First-principles data

A vanadium substitutional on C in 4H-silicon carbide (4H polytype, quasi-cubic C site, neutral charge state with 3 unpaired electrons, V relaxed off-site into an interstitial–vacancy-like pair) was studied in HSE06 (partly with r2SCAN force constants) + T-matrix (remark: not checked against measurements; leaves out scattering by the defect's spin or reorientation; from a small supercell, whose images affect the defect strongly), where its resonant phonon-scattering frequency equals 5.7 THz.

Within PBEsol (partly with r2SCAN force constants) + T-matrix, a P substitutional on Al in 2H-aluminum nitride (electrically neutral) (remark: not checked against measurements) is found to have a resonant phonon-scattering frequency of 3.7 THz.

Ta at a substitutional site in diamond cubic silicon (Fd-3m, no. 227) (charge state +1, Ta relaxed off-center) was studied in HSE06 (partly with r2SCAN force constants) + T-matrix (remark: not checked against measurements; from a small supercell, whose images affect the defect strongly), where its resonant phonon-scattering frequency equals 2.2 THz.

Within r2SCAN + T-matrix, the Zn interstitial in zinc-blende gallium arsenide (F-43m, no. 216) (defect charge of +2) (remark: not checked against measurements; the defect's scattering is probably a little low; a weak resonance can come from the cell's size) is found to have a resonant phonon-scattering frequency of 3.6 THz.

The F interstitial in diamond (carbon) (charge-neutral, 1 unpaired spin) was studied in PBEsol (partly with r2SCAN force constants) + T-matrix (remark: not checked against measurements; leaves out scattering by the defect's spin or reorientation; from a small supercell, whose images affect the defect strongly; rough, as an atom is too loosely held to be harmonic), where its resonant phonon-scattering frequency equals 2.7 THz.